{"formula": "corundum (aluminum(III) oxide)", "case": "F_i, q = -1", "xc": "DFT (PBEsol)", "radial distance R of the 2 nearest Al atoms from F [Å]": 1.81, "F–Al stretching force constant for the 2 nearest Al neighbors [eV/Å²]": 6.7, "radial distance R of the 6 nearest O atoms from F [Å]": 2.19, "F–O stretching force constant for the 6 nearest O neighbors [eV/Å²]": 8.9}